{"compound": "half-Heusler LiZnAs", "space_group": "F-43m", "method": "PBEsol", "theoretical bandgap energy [eV]": 0.7, "expt.": "band gap = 1.51 eV"}
{"compound": "Cd4Zn2S3Se3", "space_group": "P3m1", "method": "LDA", "remark": "without LO-TO splitting", "maximum zone-center phonon frequency (no LO-TO splitting) [cm⁻¹]": 332}
{"compound": "CaPtZnAl₂", "space_group": "I4mm", "method": "r2SCAN", "atomic volume [Å³/atom]": 19}
{"compound": "InAlGaP₃", "space_group": "Cc", "method": "GFN1-xTB (tight binding)", "Voigt–Reuss–Hill shear modulus [GPa]": 34.22, "Young's modulus (Voigt–Reuss–Hill average) [GPa]": 88.60, "highest zone-center phonon frequency of the computed cell [cm⁻¹]": 404.1, "mixing energy relative to InAl₂P₃ and InGa₂P₃ in the Cc structure [meV per atom]": -33.29, "Voigt-Reuss-Hill Poisson ratio ν_VRH": 0.294, "estimated Vickers hardness (empirical correlation) [GPa]": 5.168}
{"compound": "CdAu₂F₈", "space_group": "C2/m", "system": "at the lattice parameters of MgAu₂F₈", "method": "DSH", "theoretical direct band gap [eV]": 6.147}
{"compound": "KBiF4", "space_group": "P4/mmm", "method": "PBEsol", "atomic volume [Å³/atom]": 16}
{"compound": "MgHf2Au3", "space_group": "P4/mmm", "method": "r²SCAN+rVV10", "heat of formation [eV per atom]": -0.5}
{"compound": "strontium gallate", "space_group": "Pnma", "system": "at the lattice parameters of SrAl₂O₄", "method": "rMS-RPBEl", "theoretical bandgap energy [eV]": 4.1, "expt.": "unstrained SrGa2O4 (phase not stated): optical gap = 4.7 eV (optical absorption)"}
{"compound": "Z-phase TaCrN", "method": "r2SCAN", "mass per unit volume [g/cm^3]": 12.40, "mean nearest-neighbor separation [Å]": 2.102, "cell length a [Å]": 2.995, "unit cell dimension c [Å]": 7.376, "mean bond length between the Ta site and its 5 nearest neighbours [Å]": 2.181}
{"compound": "RbLi₂PBr₆", "space_group": "R3̄", "method": "PBEsol", "average electron effective mass [m0]": 0.77}
{"compound": "Cd₂AuZn₃", "space_group": "R3̄m", "method": "PBEsol", "bulk modulus K [GPa]": 95}
{"compound": "HfPtZn", "space_group": "Cmcm", "method": "vdW-DF2", "atomic volume [Å³/atom]": 18}
{"compound": "Cs₂AsF₅", "space_group": "I4mm", "method": "LDA", "bulk modulus K [GPa]": 22}
{"compound": "TaV₂MoS₆", "space_group": "R3", "system": "pressure: 5 GPa", "method": "r2SCAN", "density of states N(E) averaged over approximately EF ± 0.2 eV [states/eV per atom]": 0.714}
{"compound": "SiTiN2O", "space_group": "I4mm", "method": "r²SCAN+rVV10", "remark": "doubtful", "average electron effective mass [m0]": 1.04}
{"compound": "Lu₅ScWO₁₂", "space_group": "P1", "method": "PBEsol", "Voigt–Reuss–Hill shear modulus [GPa]": 74.72, "Young's modulus (Voigt–Reuss–Hill average) [GPa]": 194.5, "Voigt-Reuss-Hill Poisson ratio ν_VRH": 0.302, "longitudinal wave speed cL in a polycrystal [km s⁻¹]": 5.367, "shear sound speed (polycrystalline) [km s⁻¹]": 2.861}